Calculated properties

Q: What does OFR2 give for a neutral Rh vacancy (site 1 of 3) in Sr2Rh4InAs3 (P-4m2) (30-atom cell, from the pure elements) (remark: doubtful: it includes the strain energy of another functional's geometry)?
A: The ΔE_f is 0.97 eV.

Q: What does DFT (LDA) give for the Ti_Ru defect in FeSi-type GeRu (1 of 16 replaced) (remark: doubtful: it includes the strain energy of another functional's geometry)?
A: The substitution energy is -0.88 eV.

Task: estimate the PET-OMAD-S (machine-learned potential) result for monoclinic HgSe2Te2Zn3 (Cm).
Answer: Hill shear modulus 21.21 GPa, VRH-averaged elastic modulus E 55.91 GPa, frequency of the highest optical mode at Γ in the computed cell 213.9 1/cm, E_mix (ref. Hg2SeTe and Zn2SeTe, both I-42m) 7.496 meV atom⁻¹, Poisson's ratio (Voigt–Reuss–Hill average) 0.318 and v_L (polycrystal) 3.542 km/s

Task: estimate the DFT-r2SCAN result for the As_Ge defect (site 6 of 9) in trigonal ordered Ge0.5625Si0.4375 (P3m1) (1 of 27 replaced).
Answer: substitution energy 0.61 eV

Q: What does DFT-HSE06 give for a sheet of Mo2SeTe3 (P2/m) (1 layer) (remark: doubtful)?
A: The electron affinity χ is 3.56 eV.

Task: estimate the r2SCAN+rVV10 result for the trigonal Al2MoTi3(10-10) surface (P-3m1) (11.6 Å thick film).
Answer: theoretical band gap 0.00 eV

Q: What does r2SCAN+SOC give for the (010) surface of Ba2Zn2Al (C2/m) (7.4 Å film) (remark: doubtful: it includes the strain energy of another functional's geometry)?
A: The surface energy per unit area is 0.50 J/m^2.

Task: estimate the DFT-HSE06 result for the tetragonal GaNb(110) surface (I41/amd) (7.7 Å thick film).
Answer: electronic DOS in a window of about ±0.2 eV centered on the Fermi energy 0.382 states/eV per atom

Q: What does mBEEF give for the Pb_Ni defect in tetragonal HfNi2Si2 (I4/mmm) (25% Pb doping)?
A: The electronic DOS in a window of about ±0.4 eV centered on the Fermi energy is 0.342 states/eV per atom.

Task: estimate the DFT-PBEsol result for the neutral Co_Ni defect (next to 4 Co, 4 Ni and 4 Pt) in tetragonal CoNi2Pt2 (I4mm) (25-atom cell, chemical potentials of the pure elements).
Answer: ΔE_f -0.08 eV

Q: What does DFT-r2SCAN give for the neutral Hf_Mg defect (site 1 of 3) in triclinic Au6HfMg5 (P-1) (24-atom cell, chemical potentials of the pure elements)?
A: The ΔE_f is 0.55 eV.

Q: What does optB88-vdW give for the orthorhombic Ba2CaF6(010) surface (Immm) (5.9 Å thick film)?
A: The electron affinity χ is 2.65 eV.

Q: What does DFT-r2SCAN give for Cs substituting for Ba (site 1 of 2) in Ba3InSb2O9 (P-3m1) (16.7% Cs)?
A: The electronic DOS in a window of about ±0.4 eV centered on the Fermi energy is 0.035 states/eV per atom.

Task: estimate the SevenNet-l3i5 (machine-learned potential) result for tetragonal Mo2N3Ti2 (I4/mmm).
Answer: Hill shear modulus 83.68 GPa, VRH-averaged elastic modulus E 221.9 GPa, elastic stiffness constant C11 403.6 GPa, elastic stiffness constant C12 120.9 GPa, elastic stiffness constant C13 104.9 GPa and elastic stiffness constant C33 441.6 GPa

Task: estimate the DFT-r2SCAN result for the tetragonal CaCoGe2Pd(100) surface (I-4m2) (4.1 Å thick film).
Answer: net magnetization 0.32 Bohr magnetons per atom

Task: estimate the DFT-PBEsol result for tetragonal Co2Cu5 (I4/mmm).
Answer: theoretical band gap 0.00 eV